DFT results

ruthenium metal (No. 194), jump of one solute Co atom into a neighboring Ru vacancy, 2.7 Å jump with fractional vector 1, 1, 0 by RPBE (remark: not checked against measurements) => energy barrier 1.47 eV
Si$_{4}$O$_{5}$N$_{2}$ in the amorphous state, one Ne atom, at one cell's bottleneck, in a ring of 7 Si, 3 N and 4 O atoms, centred 2.17 Å from the nearest atom of the undisturbed glass, closest contact Ne to O 2.34 Å by r²SCAN+rVV10 (remark: a learned potential made the glass; the top is approximate, as no saddle converged) => length of the hop over the barrier 3.7 Å, largest net move of an atom of the glass in the hop over the barrier 0.4 Å, barrier of that single hop from its shallower side (at coarser settings) 0.03 eV, barrier of that single hop from its deeper side (at coarser settings) 0.81 eV